[DFT-HSE06] Sc3Hf2ZrRu3Ir3 [Imm2], -1.5% biaxial strain in the (010) plane: theoretical band gap = 0.00 eV